DFT results

monoclinic HfO₂ in P2₁/c, Te substituting for O (Te_O), 3-fold Hf-coordinated O site, mean distance 2.08 Å, total magnetic moment 0 μB for q = +2 and 1 μB for q = +1 | DD-r²SCAN (remark: it has rearranged away from the named sites; one charge is never the lowest (negative U)) | transition level above valence band (+2/+1) 3.46 eV | transition level below conduction band (+2/+1) 3.12 eV
2H-MoS₂ in P6₃/mmc, Cl substituting for S (Cl_S) | hybrid DFT (HSE06) (remark: a charge may not be stable; this method missed its lab check) | transition level above valence band (0/-1) 1.44 eV | transition level below conduction band (0/-1) 0.01 eV
cubic perovskite SrTiO₃, Ru substituting for Sr (Ru_Sr) | r²SCAN with HSE06 band edges (remark: less sure for a partly filled d or f shell; the host's gap is unsure) | transition level above valence band (+2/+1) 1.82 eV | transition level below conduction band (+2/+1) 1.51 eV | transition level above valence band (+1/0) 2.27 eV | transition level below conduction band (+1/0) 1.06 eV
2H-WSe₂, H interstitial (Hᵢ) | G0W0@r²SCAN + r²SCAN+rVV10 relaxation energies (remark: a charge may not be stable; not converged with the cell's size; not checked against measurements) | transition level above valence band (0/-1) 1.50 eV
boron ad-atom on a single freestanding sheet of 2H-phase WS₂ | dielectric-dependent range-separated hybrid r²SCAN (remark: such values missed their lab check) | transition level above valence band (+2/+1) -0.07 eV | transition level below conduction band (+2/+1) 2.99 eV | transition level relative to the vacuum level (+2/+1) -6.50 eV
Zr-substitutional Mo in freestanding ML 1T-ZrSe₂ | rev-vdW-DF2 (remark: such values missed their lab check) | transition level above valence band (+2/+1) -0.41 eV | transition level below conduction band (+2/+1) 0.86 eV | transition level relative to the vacuum level (+2/+1) -6.17 eV | transition level above valence band (0/-1) 0.17 eV | transition level below conduction band (0/-1) 0.29 eV | transition level relative to the vacuum level (0/-1) -5.59 eV
4H-SiC, Be substituting for C (Be_C), most favourable atomic arrangement for each defect charge | DFT (r2SCAN) (remark: the same atoms are lower as another defect; not checked against measurements) | transition level above valence band (-1/-2) 1.97 eV | pressure coefficient of the transition level's height above the valence band (-1/-2) 6 meV/GPa | pressure coefficient of the transition level's depth below the conduction band (-1/-2) -4 meV/GPa [experimental value: SiC (phase not stated): defect level above the valence band = 0.42 eV (for Be, Hall mobility, acceptor, one of two levels of double acceptor, simplified analysis, Hall measurements)]
an adatom of Pd on free-standing monolayer h-BN | dielectric-dependent range-separated hybrid r²SCAN (remark: such values missed their lab check) | transition level above valence band (+1/0) 1.57 eV | transition level relative to the vacuum level (+1/0) -6.28 eV | transition level above valence band (0/-1) 6.46 eV | transition level relative to the vacuum level (0/-1) -1.38 eV
wurtzite AlN in P6₃mc, Cd substituting for Al (Cd_Al), total magnetization (μB): 1 for q = 0, 0 for q = -1 | DFT (r2SCAN) (remark: this method missed its lab check) | transition level above valence band (0/-1) 0.63 eV | transition level below conduction band (0/-1) 4.27 eV
CuAu-ordered GaAlAs2 in P-4m2, Li on Al's site, an ordered alloy | hybrid DFT (HSE06) (remark: may be too deep) | transition level above valence band (0/-1) 0.15 eV | transition level below conduction band (0/-1) 1.69 eV | transition level above valence band (-1/-2) 0.50 eV | transition level below conduction band (-1/-2) 1.35 eV
cubic Dy₂O₃, C substituting for O (C_O) | r²SCAN with HSE06 band edges (remark: the host's gap may be too narrow; 4f levels left out) | transition level above valence band (+2/0) 2.97 eV | transition level below conduction band (+2/0) 2.48 eV | transition level above valence band (0/-1) 3.43 eV | transition level below conduction band (0/-1) 2.02 eV | transition level above valence band (-1/-2) 4.18 eV | transition level below conduction band (-1/-2) 1.27 eV
nitrogen incorporated in place of oxygen in an amorphous oxide of In, Ga and Zn in the atomic ratio 2:3:1, site: O, original bond lengths: O–Ga 1.94 and 2.06 Å, O–In 2.23 and 2.37 Å | DFT (r2SCAN) (remark: a learned potential made the glass; not checked against measurements, and a related check on crystals missed; one site in one model) | transition level above valence band (+1/-1) 0.79 eV
beta-Si₃N₄, Os substituting for Si (Os_Si), total magnetization (μB): 1 for q = -3, 2 for q = -4 | hybrid DFT (HSE06) (remark: one charge is never the lowest (negative U); the spin is unsure; an unsure charge correction) | transition level above valence band (-3/-4) 4.80 eV | transition level below conduction band (-3/-4) 0.97 eV
alpha-GeSe, As substituting for Se (As_Se) | DD-RSH-CAM (remark: may be too deep; this method missed its lab check) | transition level above valence band (0/-1) 0.18 eV | transition level below conduction band (0/-1) 1.12 eV
low quartz (SiO₂), Si vacancy (V_Si), total magnetization (μB): 0 for q = -2, 1 for q = -3 | HISS (remark: an unsure charge correction; this method missed its lab check) | transition level above valence band (-2/-3) 6.07 eV | transition level below conduction band (-2/-3) 2.90 eV
zinc-blende GaSb in F-43m, interstitial Ta | r²SCAN+rVV10 with HSE06 band edges (remark: an unsure finite-size correction; a lower state may be missing; spin-orbit coupling matters here, and is left out; less sure for a partly filled d or f shell) | transition level above valence band (+2/+1) 0.44 eV | transition level below conduction band (+2/+1) 0.44 eV | transition level above valence band (+1/0) 0.73 eV | transition level below conduction band (+1/0) 0.15 eV